the reaction Ru(PhEt)(chd)* → Ru(chd)* + PhEt* on Ru(10-11), PhEt: ethylbenzene, chd: 1,3-cyclohexadiene by rev-vdW-DF2 (remark: this method puts whole depositions too far uphill) → surface reaction energy ΔE, each adsorbate in its own cell -3.18 eV